DFT results

r²SCAN+rVV10 run on ScS (100) (Fm-3m) covered by Sr2Ru3O10 (10-1) (C2/m), coincidence cell 2 finished: work per unit area to separate the interface into two free surfaces = 4.91 J m-2, smallest cross-interface atomic separation = 1.90 Å, work function difference (film minus the substrate) = 2.56 eV
r²SCAN+rVV10 run on P63mc AlN(10-10) on R-3c AlF3(01-12) finished: work per unit area to separate the interface into two free surfaces = 1.31 J m-2, smallest cross-interface atomic separation = 1.74 Å, interface dipole = -2.42 eV
r²SCAN+rVV10 run on BP (110) (F-43m) covered by Cs (110) (Im-3m) (remark: this method failed a lab check: work of separation) finished: work per unit area to separate the interface into two free surfaces = 0.911 J m-2
r²SCAN+rVV10 run on ZnCr2O4 (110) (Fd-3m) covered by SrS2 (112) (I4/mcm) finished: work per unit area to separate the interface into two free surfaces = 1.97 J m-2, smallest cross-interface atomic separation = 2.39 Å, interface dipole = -1.02 eV
r²SCAN+rVV10 run on BeSe (110) (F-43m) covered by SiO2 (001) (P41212) finished: work per unit area to separate the interface into two free surfaces = 1.77 J m-2, smallest cross-interface atomic separation = 1.46 Å, interface dipole = 2.11 eV
r²SCAN+rVV10 run on Fm-3m CaF2(111) on C2/m Y2Si2O7(110) finished: work per unit area to separate the interface into two free surfaces = 1.21 J m-2, smallest cross-interface atomic separation = 2.21 Å, interface dipole = -0.496 eV
r²SCAN+rVV10 run on Fm-3m HfN(100) on Fm-3m NaF(100) (remark: this method failed a lab check: work of separation) finished: work per unit area to separate the interface into two free surfaces = 1.38 J m-2
r²SCAN+rVV10 run on Fd-3m LiZn(100) on P63mc AlN(10-10) (remark: this method failed a lab check: work of separation) finished: work per unit area to separate the interface into two free surfaces = 1.51 J m-2
r²SCAN+rVV10 run on P4/mmm FePd(100) on I-42d ZnGeP2(110) (remark: this method failed a lab check: work of separation) finished: work per unit area to separate the interface into two free surfaces = 2.11 J m-2
r²SCAN+rVV10 run on InSe (0001) (P63/mmc) covered by YbSi2 (11-20) (P6/mmm) (remark: this method failed a lab check: work of separation) finished: work per unit area to separate the interface into two free surfaces = 0.490 J m-2
r²SCAN+rVV10 run on SrSiO3 (11-1) (C2/c) covered by KF (100) (Fm-3m) finished: work per unit area to separate the interface into two free surfaces = 0.431 J m-2, smallest cross-interface atomic separation = 2.38 Å, interface dipole = -1.34 eV
r²SCAN+rVV10 run on PdGa (100) (P213) covered by NbC (100) (Fm-3m) finished: work per unit area to separate the interface into two free surfaces = 1.57 J m-2, smallest cross-interface atomic separation = 2.16 Å, work function difference (film minus the substrate) = -0.952 eV
r²SCAN+rVV10 run on BaO2 (001) (I4/mmm) covered by KCl (100) (Fm-3m) finished: work per unit area to separate the interface into two free surfaces = 0.294 J m-2, smallest cross-interface atomic separation = 2.90 Å, interface dipole = 0.0456 eV
r²SCAN+rVV10 run on YPtSb (100) (F-43m) covered by Li2Te (110) (Fm-3m), coincidence cell 3 finished: work per unit area to separate the interface into two free surfaces = 0.684 J m-2, smallest cross-interface atomic separation = 2.58 Å, interface dipole = -0.541 eV
r²SCAN+rVV10 run on MgO (100) (Fm-3m) covered by MoSi2 (001) (I4/mmm) (remark: this method failed a lab check: work of separation) finished: work per unit area to separate the interface into two free surfaces = 0.686 J m-2
r²SCAN+rVV10 run on BaO2 (001) (I4/mmm) covered by BaF2 (111) (Fm-3m) finished: work per unit area to separate the interface into two free surfaces = 0.595 J m-2, smallest cross-interface atomic separation = 2.69 Å, interface dipole = -0.0102 eV
r²SCAN+rVV10 run on TbTe (100) (Fm-3m) covered by Mg (0001) (P63/mmc) finished: work per unit area to separate the interface into two free surfaces = 0.677 J m-2, smallest cross-interface atomic separation = 3.01 Å, work function difference (film minus the substrate) = 0.556 eV
r²SCAN+rVV10 run on BaF2 (111) (Fm-3m) covered by RuO2 (100) (P42/mnm), coincidence cell 3 (remark: this method failed a lab check: work of separation) finished: work per unit area to separate the interface into two free surfaces = 0.734 J m-2
r²SCAN+rVV10 run on CdS (110) (F-43m) covered by LaCuOS (102) (P4/nmm) finished: work per unit area to separate the interface into two free surfaces = 0.844 J m-2, smallest cross-interface atomic separation = 2.25 Å, interface dipole = -1.21 eV
r²SCAN+rVV10 run on P-6m2 NbN(10-11) on Fd-3m MgAl2O4(110), fit 2 (remark: this method failed a lab check: work of separation) finished: work per unit area to separate the interface into two free surfaces = 2.59 J m-2
r²SCAN+rVV10 run on ZnIn2Te4 (100) (I-4) covered by RbCaF3 (100) (Pm-3m) finished: work per unit area to separate the interface into two free surfaces = 0.172 J m-2, smallest cross-interface atomic separation = 2.93 Å, interface dipole = -0.105 eV
r²SCAN+rVV10 run on Si2N2O (010) (Cmc21) covered by BeO (11-20) (P63mc) finished: work per unit area to separate the interface into two free surfaces = 2.67 J m-2, smallest cross-interface atomic separation = 1.65 Å, interface dipole = -1.14 eV
r²SCAN+rVV10 run on I41/a BaMoO4(101) on P63mc CdS(10-10) finished: work per unit area to separate the interface into two free surfaces = 0.571 J m-2, smallest cross-interface atomic separation = 2.26 Å, interface dipole = -1.91 eV
r²SCAN+rVV10 run on PbTe (100) (Fm-3m) covered by DyCl3 (021) (Cmcm) finished: work per unit area to separate the interface into two free surfaces = 0.145 J m-2, smallest cross-interface atomic separation = 3.54 Å, interface dipole = -0.116 eV
r²SCAN+rVV10 run on BeS (110) (F-43m) covered by Gd2BiO2 (101) (I4/mmm) (remark: this method failed a lab check: work of separation) finished: work per unit area to separate the interface into two free surfaces = 0.847 J m-2
r²SCAN+rVV10 run on TlAgTe (100) (Pnma) covered by Ta2C (10-10) (P-3m1) (remark: this method failed a lab check: work of separation) finished: work per unit area to separate the interface into two free surfaces = 2.51 J m-2
r²SCAN+rVV10 run on Pnma CaTiO3(001) on P-4m2 AlInP2(100) [zincblende (110)] finished: work per unit area to separate the interface into two free surfaces = 1.74 J m-2, smallest cross-interface atomic separation = 1.81 Å, interface dipole = -2.46 eV
r²SCAN+rVV10 run on MgO (100) (Fm-3m) covered by LaTe (100) (Fm-3m), coincidence cell 2 (remark: this method failed a lab check: work of separation) finished: work per unit area to separate the interface into two free surfaces = 0.409 J m-2
r²SCAN+rVV10 run on NaCl (100) (Fm-3m) covered by Ru (10-10) (P63/mmc) (remark: this method failed a lab check: work of separation) finished: work per unit area to separate the interface into two free surfaces = 0.610 J m-2
r²SCAN+rVV10 run on V3B4 (001) (Immm) covered by ZrN (100) (Fm-3m), coincidence cell 3 finished: work per unit area to separate the interface into two free surfaces = 2.60 J m-2, smallest cross-interface atomic separation = 2.16 Å, work function difference (film minus the substrate) = -2.00 eV
r²SCAN+rVV10 run on Fm-3m Ir(100) on Cmc21 WP2(021) finished: work per unit area to separate the interface into two free surfaces = 4.05 J m-2, smallest cross-interface atomic separation = 2.21 Å, work function difference (film minus the substrate) = 0.160 eV
r²SCAN+rVV10 run on ZnSiAs2 (100) (I-42d) covered by Cr5B3 (101) (I4/mcm), coincidence cell 2 (remark: this method failed a lab check: work of separation) finished: work per unit area to separate the interface into two free surfaces = 2.91 J m-2